With DFT (r2SCAN), we obtain for the (11-20) surface plane of Sr2H3I in P-3m1, #164 (4.2 Å thin film) an ionization energy of 4.79 eV.